Calculated properties

At the r²SCAN level, a (100)-oriented surface of TiTaMn<sub>6</sub> in Fm-3m, no. 225 shows a specific surface energy of 1.8 J m-2.